When ZrCl4 adsorbed on dried amorphous SiO2, with strained, exposed Si and 1.4 free OH per nm² (coverage 0.69 per nm², intact) is calculated with RPBE-D3//r2SCAN+rVV10 (remark: the same calculation in r2SCAN+rVV10 missed its lab check; one small patch, and a learned potential made the glass; the surface is metastable, as it has a lower form; at best metastable, as a reacted form is lower in r2SCAN+rVV10), the adsorption energy, defined as E(adsorbate/surface) − E(surface) − E(free adsorbate) is -0.82 eV.